formation of In(GeH₂CH₃)(CH₃)₂ from In(CH₃)₃ and GeH₂ via gas-phase insertion / ωB97X-D3(BJ) / indium–carbon distance across the broken bond in the product: 3.81 Å / Mayer bond order of the broken In-C bond in the product: 0.00 / In-Ge distance in the product (new bond): 2.57 Å / In–Ge Mayer bond order in the product (new bond): 0.92 / Ge-C distance in the product (new bond): 1.96 Å / Ge–C Mayer bond order in the product (new bond): 1.06